Computed values

Calculations on the second transition state in the aqueous cleavage of the Si-O bond of Si(OSiH3)F2-OSiH3 (a cluster model of SiO2) by HF (6 further explicit waters, etchant at 1 mol/L, associative path; at this point: Si-O forms) with ωB97M-V/SMD//B3LYP-D4 yield a Si–O(leaving group) Wiberg bond index of 0.60, an IAO atomic charge at the Si centre of 1.98 e, an IAO charge on the leaving O of -0.99 e and a Wiberg index of the developing Si···O bond of 0.05.